DFT results

crystal & symmetry & system & method & enthalpy of formation [eV/atom] & experiment \\
\hline
BaV$_6$O$_{11}$ & P6$_3$/mmc & - & rVV10 & -2.6 & - \\
NaCl & - & with r2SCAN cell and atomic positions & RPA & -2.1 & formation enthalpy = -411.3 kJ/mol (cubic, 298 K) \\